DFT-PBEsol run on ordered Mg0.4Cd0.6O in Imm2 finished: cell volume per atom = 14.2 Å^3/atom
hybrid DFT (HSE06) run on BIn3N2PSb in Cm finished: cell volume per atom = 18.5 Å^3/atom
DFT (r2SCAN) run on In2Se5 in I4/m finished: cell volume per atom = 28.1 Å^3/atom
GFN1-xTB (tight binding) run on In4PAs3 in P-4m2 finished: cell volume per atom = 27.7 Å^3/atom
vdW-DF run on ordered Ba0.5Sr1.5MgAs2 in Cm finished: cell volume per atom = 31.6 Å^3/atom
DFT-PBEsol run on Rh5Cd in P4/mmm, +1.2% uniaxial strain along [110] finished: cell volume per atom = 14.3 Å^3/atom
DFT-PBEsol run on Pt2Mo-type MoNi2 finished: cell volume per atom = 11.9 Å^3/atom
DFT-PBEsol run on KTlCu2Br4 in I222 finished: cell volume per atom = 29.2 Å^3/atom